Simulation summary

| crystal | space group | method | excess of the minimum direct energy gap over E$_{g}$ (DFT, TASK functional) [eV] |
|---|---|---|---|
| LiBeP | P4/nmm, #129 | TASK | 0.45 |